Task: estimate the r2SCAN+D3(BJ)-ATM result for W₂O₃Se₃ (Cmm2) (P = 2 GPa).
Answer: average volume per atom 22.9 Å3/atom

Task: estimate the MACE-MPA-0+D3(BJ) (machine-learned potential) result for ordered HgS₀.₆Se₀.₄ (R3m) (+1% (0001) biaxial strain).
Answer: average volume per atom 27.8 Å3/atom